First-principles data

hexagonal MgCo6Ga6 (P6/mmm, hexagonal); PET-OMat-S (machine-learned potential); formation enthalpy: -0.20 eV/atom